Calculated properties

crystal; space group; functional; result
CdZn4O5; I-4; r²SCAN; "crystallographic density Dx 6.00 g/cm^3; decomposition energy (negative if stable) 33 meV/atom; cohesive energy Ec 3.64 eV per atom"
MgMn2C; P63/mmc; r²SCAN; "crystallographic density Dx 4.73 g/cm^3; decomposition energy (negative if stable) 56 meV/atom; cohesive energy Ec 3.95 eV per atom; density of states at the Fermi level 0.42 per eV per atom"